Relaxed structures from a DFT study of Si on In's site at the In core of the perfect 60° dislocation in InP (F-43m)

They can include metastable forms and reference structures, such as a clean host or a free molecule. Learned potentials proposed many of the starting structures, and made any amorphous part.

The defect in the dipole's cell (In287P288Si, charge -1), relaxed in r2SCAN:
576
Lattice="19.6787 -20.5315 -0.9592 23.5939 20.5315 0.4259 0 0 16.707" pbc="T T T"
P 23.932 -3.849 -0.06
In 19.05 -2.981 -0.065
In 26.344 -2.979 -0.053
P 16.709 -3.893 0.041
P 21.71 -7.259 0.125
P 29.095 -7.176 0.138
In 24.117 -6.406 0.092
P 31.587 -3.535 0.08
P 21.507 -17.53 0.211
In 23.967 -16.658 0.205
P 24.136 -14.09 0.225
In 26.583 -13.252 0.23
P 26.644 -10.666 0.193
In 21.775 -9.818 0.201
In 29.079 -9.787 0.217
In 16.898 -6.433 0.209
In 31.519 -6.183 0.189
P 11.424 -0.638 0.238
In 16.789 -16.69 0.265
P 16.945 -14.135 0.339
In 19.339 -13.245 0.264
P 19.375 -10.689 0.262
In 14.599 -9.881 0.401
P 14.542 -7.347 0.41
In 34.23 -2.837 0.369
P 12.215 -10.764 0.539
In 12.066 -3.09 0.453
In 9.828 -6.622 0.645
P 42.166 -0.471 0.579
P 35.036 -0.383 0.625
In 37.482 0.394 0.576
P 7.415 -7.341 0.771
P 9.806 -4.134 0.801
P 37.994 2.927 0.771
In 5.36 -2.937 0.932
In 35.842 7.247 0.892
In 31.451 0.838 1.007
Si 33.397 4.088 1.008
P 33.438 6.354 1.016
P 6.045 -0.451 1.141
In 1.334 0.466 1.104
In 31.014 10.674 1.117
In 8.575 0.383 1.163
P 9.211 2.899 1.195
P 31.257 3.429 1.172
In 28.635 7.384 1.225
P 28.607 9.903 1.234
In 11.795 3.611 1.281
P 11.772 6.258 1.257
P 26.302 6.42 1.325
In 14.188 7.216 1.323
P 14.206 9.832 1.257
P 21.485 9.813 1.346
In 16.644 10.679 1.325
In 23.883 10.692 1.317
P 16.725 13.261 1.32
P 23.951 13.25 1.346
In 26.343 14.156 1.303
P 16.859 2.955 1.449
In 26.469 3.87 1.378
P 19.115 6.39 1.388
In 21.521 7.25 1.381
In 19.171 14.095 1.361
P 19.405 16.655 1.419
P 26.545 16.705 1.393
In 21.861 17.545 1.432
P 14.924 -0.559 1.471
P 24.119 2.963 1.493
In 19.269 3.823 1.483
In 17.265 0.403 1.636
P 22.153 -0.462 1.733
P 29.324 -0.331 1.749
In 24.519 0.425 1.73
P 20.281 -3.852 2.044
In 22.665 -2.987 2.003
P 27.695 -3.771 2.065
In 15.502 -3.009 2.111
In 30.126 -2.784 2.086
P 25.381 -7.234 2.191
In 20.486 -6.402 2.207
In 27.803 -6.347 2.205
P 17.917 -17.572 2.348
In 20.337 -16.661 2.305
P 20.519 -14.102 2.346
In 22.937 -13.231 2.313
P 22.992 -10.665 2.291
P 30.278 -10.716 2.317
In 25.415 -9.808 2.273
P 18.107 -7.281 2.297
P 32.729 -7.145 2.297
In 15.796 -13.246 2.435
In 18.182 -9.828 2.353
In 35.2 -6.364 2.44
P 15.799 -10.707 2.476
In 13.362 -6.491 2.51
P 13.224 -3.97 2.519
P 35.391 -3.789 2.477
In 37.908 -2.991 2.55
In 11.047 -9.924 2.645
In 33.7 0.655 2.648
P 11.015 -7.416 2.713
P 38.589 -0.492 2.668
In 41.026 0.424 2.665
P 34.41 3.205 2.819
In 36.859 3.905 2.817
In 6.289 -6.449 2.879
In 8.778 -3.178 2.919
P 6.378 -3.913 3.002
P 37.003 6.431 2.968
In 32.243 7.316 3.115
P 2.458 -0.428 3.19
In 4.925 0.461 3.226
P 32.228 9.837 3.167
P 9.529 -0.736 3.282
P 5.474 2.994 3.252
In 7.986 3.798 3.279
In 29.957 4.085 3.27
P 8.103 6.385 3.283
P 29.835 6.593 3.303
In 10.568 7.195 3.332
In 27.437 10.74 3.336
In 13.004 10.763 3.328
In 13.561 0.257 3.434
P 13.139 2.841 3.392
P 15.451 6.372 3.428
In 25.112 7.279 3.417
P 17.861 9.813 3.419
P 25.065 9.831 3.402
In 20.282 10.667 3.435
P 20.364 13.233 3.448
P 27.479 13.275 3.383
In 22.781 14.112 3.443
P 27.681 3.034 3.472
In 15.556 3.784 3.506
P 22.733 6.396 3.476
In 17.875 7.237 3.467
P 23.013 16.669 3.513
In 25.432 17.592 3.494
P 20.523 2.969 3.592
In 22.907 3.84 3.566
P 18.541 -0.457 3.769
In 20.915 0.424 3.787
In 28.092 0.516 3.769
P 25.759 -0.446 3.852
P 23.941 -3.838 4.115
In 19.054 -2.974 4.112
In 26.353 -2.963 4.114
P 16.713 -3.882 4.218
P 31.579 -3.532 4.24
P 21.714 -7.254 4.301
P 29.095 -7.174 4.309
In 24.121 -6.398 4.266
P 21.502 -17.531 4.388
In 16.738 -16.689 4.423
In 23.963 -16.659 4.382
P 24.134 -14.09 4.401
In 26.582 -13.252 4.406
In 19.332 -13.246 4.438
P 19.374 -10.688 4.437
P 26.644 -10.665 4.368
In 21.774 -9.815 4.376
In 29.079 -9.786 4.39
In 16.908 -6.42 4.386
In 31.52 -6.185 4.355
P 11.425 -0.639 4.415
P 16.936 -14.135 4.513
In 34.203 -2.811 4.537
In 14.623 -9.852 4.578
P 14.553 -7.323 4.587
In 12.066 -3.092 4.629
P 12.245 -10.716 4.718
P 42.151 -0.467 4.749
P 34.931 -0.301 4.701
In 37.42 0.431 4.722
In 9.829 -6.625 4.82
P 7.419 -7.356 4.941
P 37.915 2.961 4.907
P 9.807 -4.136 4.977
In 5.362 -2.937 5.11
In 33.43 4.069 5.078
In 35.857 7.3 5.072
P 33.442 6.572 5.193
P 6.051 -0.452 5.317
In 8.58 0.384 5.34
In 1.324 0.466 5.278
P 31.081 3.221 5.34
In 31.027 10.654 5.281
P 9.212 2.9 5.372
P 11.773 6.26 5.433
In 28.648 7.374 5.41
P 14.207 9.835 5.431
P 28.616 9.894 5.412
In 11.796 3.612 5.458
P 26.307 6.428 5.507
In 14.188 7.218 5.499
P 21.486 9.813 5.525
In 16.644 10.684 5.499
In 23.884 10.691 5.497
P 23.953 13.248 5.525
P 16.725 13.268 5.49
In 19.173 14.098 5.538
In 26.344 14.156 5.485
P 14.923 -0.556 5.648
P 16.86 2.957 5.627
In 26.475 3.882 5.557
P 19.115 6.39 5.566
In 21.52 7.251 5.561
P 19.405 16.658 5.596
P 26.547 16.704 5.572
In 21.861 17.546 5.607
P 24.126 2.967 5.666
In 19.27 3.824 5.661
In 17.264 0.405 5.814
P 22.162 -0.458 5.911
P 29.306 -0.417 5.897
In 24.53 0.43 5.906
In 31.433 0.832 6.081
P 20.286 -3.847 6.22
P 27.683 -3.794 6.241
In 22.67 -2.984 6.179
In 15.504 -3.006 6.288
In 30.128 -2.88 6.277
In 25.411 -9.814 6.448
P 25.375 -7.24 6.367
In 20.49 -6.398 6.383
In 27.799 -6.369 6.381
P 17.885 -17.564 6.509
In 20.315 -16.662 6.473
P 20.512 -14.103 6.521
In 22.931 -13.234 6.488
P 22.988 -10.667 6.466
P 30.278 -10.715 6.492
In 18.188 -9.824 6.531
P 18.111 -7.277 6.474
P 32.73 -7.143 6.467
In 15.797 -13.241 6.615
In 35.199 -6.353 6.605
P 35.387 -3.768 6.634
P 15.807 -10.702 6.653
In 13.364 -6.484 6.69
P 13.225 -3.964 6.697
In 37.909 -2.975 6.721
In 11.05 -9.916 6.824
P 38.547 -0.464 6.815
In 41.002 0.431 6.829
P 11.018 -7.408 6.892
In 34.04 0.664 6.921
In 6.293 -6.457 7.05
In 36.914 3.909 7.049
In 8.779 -3.18 7.094
P 37.007 6.439 7.145
P 6.38 -3.92 7.176
P 34.524 3.158 7.166
In 32.255 7.359 7.309
P 2.463 -0.427 7.357
In 4.928 0.459 7.399
P 5.471 2.994 7.429
P 32.222 9.874 7.366
P 9.528 -0.737 7.459
In 7.984 3.798 7.456
In 29.927 4.05 7.451
P 8.103 6.385 7.459
P 29.862 6.563 7.474
In 10.568 7.195 7.508
In 27.445 10.731 7.515
In 13.004 10.763 7.502
In 13.559 0.258 7.611
P 13.14 2.842 7.569
P 15.451 6.373 7.604
In 17.874 7.237 7.643
In 25.115 7.278 7.601
P 17.861 9.814 7.593
P 25.069 9.83 7.581
In 20.282 10.668 7.612
P 20.365 13.233 7.623
P 27.483 13.268 7.561
In 22.781 14.113 7.62
P 27.65 3.014 7.666
In 15.557 3.785 7.683
In 22.911 3.84 7.743
P 22.735 6.395 7.654
P 23.014 16.669 7.688
In 25.433 17.594 7.669
P 20.526 2.97 7.768
P 18.543 -0.456 7.945
P 25.774 -0.463 8.025
In 20.917 0.425 7.963
In 28.102 0.503 7.961
P 23.939 -3.842 8.293
In 19.056 -2.973 8.288
In 26.354 -2.982 8.299
In 24.121 -6.402 8.444
P 16.714 -3.882 8.395
P 31.581 -3.56 8.434
P 26.641 -10.668 8.544
P 21.714 -7.255 8.478
P 29.092 -7.183 8.488
In 31.521 -6.211 8.538
P 21.486 -17.524 8.56
In 16.774 -16.685 8.625
In 23.953 -16.658 8.555
P 24.131 -14.091 8.576
In 26.579 -13.255 8.582
In 19.336 -13.243 8.617
P 19.377 -10.686 8.616
In 21.777 -9.815 8.554
In 29.077 -9.795 8.568
In 16.909 -6.42 8.562
P 11.424 -0.636 8.592
P 16.942 -14.13 8.693
In 34.213 -2.874 8.734
In 14.622 -9.854 8.754
P 14.554 -7.324 8.764
In 12.066 -3.089 8.808
P 12.244 -10.721 8.894
P 42.162 -0.463 8.898
In 37.48 0.431 8.933
In 9.828 -6.622 8.999
P 35.011 -0.396 8.984
P 7.415 -7.342 9.127
P 37.966 2.96 9.134
P 9.806 -4.133 9.156
In 5.365 -2.945 9.286
In 33.439 4.035 9.334
In 35.852 7.293 9.251
In 1.331 0.469 9.442
P 33.441 6.548 9.376
P 6.049 -0.457 9.493
In 8.578 0.381 9.517
P 9.212 2.898 9.547
P 31.085 3.169 9.522
In 31.018 10.673 9.474
In 11.795 3.611 9.633
P 11.772 6.259 9.609
In 28.662 7.343 9.581
P 14.206 9.834 9.606
P 28.619 9.871 9.588
P 19.115 6.391 9.742
P 26.312 6.415 9.685
In 14.187 7.217 9.675
In 21.521 7.249 9.738
P 21.486 9.812 9.701
In 16.642 10.685 9.67
In 23.885 10.69 9.675
P 23.954 13.249 9.702
P 16.723 13.27 9.655
In 19.171 14.103 9.709
In 26.345 14.159 9.657
P 26.547 16.706 9.746
P 14.922 -0.557 9.824
P 16.863 2.958 9.804
P 24.117 2.958 9.848
In 19.275 3.825 9.84
In 26.465 3.867 9.76
P 19.404 16.665 9.764
In 21.862 17.551 9.78
In 17.262 0.405 9.989
P 22.166 -0.461 10.082
P 29.335 -0.421 10.087
In 24.537 0.423 10.08
P 20.285 -3.849 10.397
P 27.684 -3.801 10.425
In 22.669 -2.987 10.358
In 31.461 0.814 10.415
P 25.375 -7.243 10.545
In 15.504 -3.006 10.465
In 30.131 -2.891 10.47
P 22.989 -10.667 10.644
In 25.412 -9.816 10.627
In 20.489 -6.4 10.561
In 27.799 -6.375 10.562
P 17.898 -17.559 10.716
In 20.324 -16.659 10.663
P 20.516 -14.102 10.699
In 22.935 -13.233 10.666
P 30.275 -10.721 10.67
In 18.188 -9.825 10.709
P 18.11 -7.278 10.65
P 32.729 -7.159 10.651
In 15.798 -13.241 10.793
P 15.806 -10.702 10.83
In 35.203 -6.386 10.787
P 35.403 -3.812 10.822
In 13.363 -6.486 10.866
P 13.225 -3.966 10.874
In 37.917 -2.986 10.903
In 11.047 -9.919 10.998
P 38.636 -0.49 10.983
In 41.063 0.434 10.998
P 11.017 -7.411 11.069
In 6.293 -6.458 11.24
In 34.096 0.656 11.161
In 8.778 -3.18 11.273
In 36.909 3.907 11.251
P 37.007 6.437 11.324
P 6.379 -3.92 11.358
P 34.522 3.157 11.448
P 2.454 -0.423 11.532
In 32.251 7.352 11.479
P 32.22 9.867 11.547
P 9.528 -0.738 11.638
In 4.923 0.459 11.573
P 5.47 2.993 11.598
In 7.983 3.796 11.629
P 8.101 6.382 11.634
P 13.138 2.841 11.745
In 29.947 4.011 11.655
P 29.866 6.531 11.653
In 10.566 7.191 11.685
In 27.441 10.737 11.677
In 13.003 10.752 11.681
P 27.48 13.272 11.733
In 13.559 0.257 11.788
P 15.449 6.373 11.781
P 22.736 6.392 11.83
In 17.873 7.239 11.819
In 25.117 7.27 11.777
P 17.858 9.816 11.767
P 25.07 9.824 11.756
In 20.28 10.67 11.786
P 20.361 13.236 11.796
In 22.778 14.117 11.793
In 25.432 17.596 11.844
P 20.531 2.97 11.949
P 27.658 2.992 11.851
In 15.556 3.785 11.858
In 22.92 3.837 11.933
P 23.012 16.674 11.861
P 18.54 -0.458 12.118
In 20.914 0.423 12.132
P 25.765 -0.47 12.2
In 28.104 0.473 12.156
P 23.936 -3.847 12.471
In 19.054 -2.975 12.465
In 26.351 -2.986 12.483
In 24.118 -6.406 12.623
P 16.713 -3.884 12.571
P 31.591 -3.566 12.613
P 21.508 -17.53 12.736
In 23.967 -16.659 12.731
P 26.642 -10.67 12.722
In 21.774 -9.818 12.732
In 29.078 -9.796 12.747
P 21.711 -7.258 12.656
P 29.091 -7.185 12.668
In 16.907 -6.422 12.739
In 31.521 -6.212 12.718
In 16.748 -16.686 12.825
P 24.135 -14.091 12.753
In 26.582 -13.256 12.759
In 19.338 -13.245 12.795
P 19.374 -10.688 12.794
P 11.424 -0.639 12.77
P 16.943 -14.133 12.87
In 14.621 -9.856 12.929
P 14.552 -7.326 12.94
In 34.23 -2.892 12.911
In 12.066 -3.092 12.984
P 12.243 -10.724 13.069
P 35.175 -0.46 13.121
P 42.165 -0.465 13.093
In 37.587 0.421 13.093
In 9.828 -6.625 13.176
P 7.419 -7.36 13.311
P 9.806 -4.137 13.333
P 37.929 2.965 13.358
In 35.847 7.291 13.424
In 5.359 -2.937 13.462
In 1.334 0.466 13.628
In 33.378 4.038 13.59
P 33.436 6.549 13.555
P 6.044 -0.45 13.669
In 8.574 0.383 13.694
P 9.21 2.899 13.723
In 28.645 7.372 13.726
In 31.028 10.649 13.665
P 31.056 3.128 13.754
In 11.794 3.61 13.81
P 11.771 6.258 13.787
P 14.205 9.831 13.787
P 28.614 9.893 13.753
In 23.882 10.693 13.845
P 16.724 13.258 13.843
In 26.341 14.158 13.833
P 19.113 6.39 13.917
P 26.314 6.405 13.859
In 14.187 7.215 13.853
In 21.519 7.25 13.912
P 21.483 9.813 13.875
In 16.643 10.677 13.852
P 23.949 13.251 13.875
In 19.171 14.095 13.888
P 19.409 16.656 13.945
P 26.544 16.707 13.922
P 14.923 -0.559 14.001
P 16.859 2.955 13.979
P 24.143 2.965 14.034
In 19.269 3.824 14.013
In 26.51 3.854 13.965
In 21.864 17.55 13.958
In 17.264 0.402 14.166
In 24.518 0.424 14.247
P 22.152 -0.464 14.253
P 29.321 -0.43 14.266
In 22.666 -2.989 14.534
P 20.282 -3.852 14.574
P 27.679 -3.805 14.603
In 15.502 -3.009 14.642
In 30.125 -2.874 14.634
P 25.372 -7.247 14.722
In 20.486 -6.402 14.738
In 27.794 -6.375 14.74
In 20.345 -16.661 14.832
In 22.937 -13.234 14.843
P 22.988 -10.669 14.821
P 30.276 -10.718 14.849
In 25.411 -9.818 14.804
P 18.107 -7.281 14.828
P 32.727 -7.152 14.835
In 31.45 0.776 14.765
P 17.928 -17.572 14.878
P 20.52 -14.103 14.876
In 18.183 -9.828 14.887
In 15.803 -13.245 14.969
P 15.8 -10.707 15.008
In 13.362 -6.49 15.043
In 35.202 -6.386 14.972
P 35.403 -3.815 15.011
P 13.224 -3.97 15.051
In 37.916 -2.991 15.076
In 11.049 -9.921 15.173
P 11.016 -7.415 15.247
P 38.627 -0.498 15.2
In 41.055 0.423 15.199
In 34.112 0.617 15.202
In 6.288 -6.449 15.408
In 8.777 -3.179 15.449
P 6.377 -3.913 15.531
In 36.838 3.916 15.482
P 37.008 6.437 15.494
P 2.457 -0.426 15.716
In 32.248 7.314 15.663
P 32.235 9.835 15.744
P 9.527 -0.736 15.813
In 4.923 0.461 15.754
P 5.473 2.994 15.78
P 34.395 3.222 15.805
In 7.985 3.798 15.808
In 29.974 4.127 15.8
P 8.102 6.384 15.813
P 29.829 6.626 15.822
P 13.138 2.841 15.922
In 10.567 7.193 15.863
In 25.115 7.277 15.942
P 17.859 9.813 15.948
P 25.064 9.829 15.928
In 27.438 10.734 15.855
In 13.002 10.757 15.861
P 27.479 13.271 15.909
In 13.56 0.257 15.964
In 15.556 3.784 16.036
P 15.45 6.372 15.959
P 22.734 6.393 16.003
In 17.874 7.236 15.997
In 20.281 10.668 15.964
P 20.362 13.233 15.976
In 22.778 14.115 15.971
P 23.011 16.672 16.041
In 25.431 17.594 16.023
P 20.522 2.966 16.121
P 27.729 2.99 16.056
In 22.907 3.835 16.098
P 18.54 -0.462 16.297
In 20.915 0.42 16.312
In 28.064 0.429 16.319
P 25.715 -0.471 16.371
